Simulation summary

* AlN, Pt at the Al position (Pt_Al), charge -2, spin 1/2, about C1 symmetry, nucleus: N with 3 Al at 1.80 to 1.84 Å and 1 Pt at 2.06 Å, 2.06 Å from the atom with the most spin: PBEsol on HSE06 geometries isotropic ¹⁴N hyperfine coupling a -0.28 MHz, axial ¹⁴N hyperfine coupling b (A∥ = a + 2b) 4.35 MHz, quadrupole coupling eQVzz/h of ¹⁴N 1.71 MHz, net spin on the atom (in its Voronoi cell) 0.079 electrons